Calculated properties

At the DFT-r2SCAN level, the complex formed by a P atom occupying a Si lattice site and a N atom occupying an O lattice site in quartz (SiO2) in P3_221, trigonal (charge 0, atom: O with 1 P at 1.58 Å and 1 Si at 1.65 Å, 1.6 Å from the defect) shows a ground-state Bader charge of O of -1.59 e and a defect-induced change in the Bader charge on oxygen of 0.03 e.